Computed values

Crystal & Space group & Case & Theory & Remark & Result \\
\hline
Sr2HfTiO6 & Amm2 & - & MACE-MPA-0+D3(BJ) (machine-learned potential) & - & bulk modulus B0 147 GPa \\
TiNb2TaC3 & R3m & - & DFT (PBEsol) & doubtful: it includes the strain energy of another functional's geometry & formation enthalpy -0.7 eV per atom \\
Sn3S2Se & P-3m1 & - & PET-OMAD-S (machine-learned potential) & - & cell volume per atom 24 Å³/atom \\
In6ZrBa & P4/mmm & - & DFT (PBEsol) & - & cell volume per atom 25 Å³/atom \\
ZnSiN2 (zinc silicon nitride) & P-6m2 & - & HSE06 hybrid DFT & - & calculated E_gap 0.0 eV \\
CoAl (cobalt monoaluminide) & R-3m & - & LDA (VWN) & - & electronic density of states near the Fermi level (within about 0.2 eV) 0.907 states/eV per atom; mean Fermi velocity ⟨vF⟩ 2.585 10⁵ m/s; spin polarization near EF -39.50 %; max. atomic spin moment ms 1.314 μ_B \\
VTaN2 & P-3m1 & - & DFT (PBEsol) & - & electronic density of states near the Fermi level (within about 0.2 eV) 0.435 states/eV per atom; mean Fermi velocity ⟨vF⟩ 2.845 10⁵ m/s \\
Ge2ZrSiN4 & I-4 & - & r2SCAN meta-GGA & doubtful & formation enthalpy -0.3 eV per atom \\
Ge7Sn & Amm2 & - & PBEsol+D3(BJ) & doubtful & electronic density of states near the Fermi level (within about 0.2 eV) 0.037 states/eV per atom \\
Si2GeSn & P-6m2 & - & r2SCAN meta-GGA & - & electronic density of states near the Fermi level (within about 0.2 eV) 0.105 states/eV per atom \\
Mg2SbSe2 & P63/mmc & on the lattice of Mg2SbTe2 & r2SCAN+D3(BJ) & - & mean nearest-neighbour (NN) spacing 2.760 angstrom; mean distance between the selenium site and the 3 closest atoms 2.657 angstrom \\
Al5Ta & P6322 & - & r2SCAN meta-GGA & - & mass per unit volume 5.494 g/cm^3; mean nearest-neighbour (NN) spacing 2.776 angstrom; a-axis length 4.971 angstrom; lattice parameter c 8.921 angstrom; mean distance between the tantalum site and the 12 closest atoms 2.822 angstrom \\